Computed values

- TaWB2O8 (space group I-4m2): hybrid DFT (HSE06) calculated minimum direct band gap 2.63 eV
- Cr2AsP3 (space group Pm): hybrid DFT (HSE06) calculated E_gap 0.24 eV